Computed values

- monoclinic barium metasilicate (BaSiO₃) in C2/c: DFT (r2SCAN) volume 17.1 Å³ per atom
- orthorhombic BeSi₄O₉ in Cccm: hybrid DFT (HSE06) volume 11.7 Å³ per atom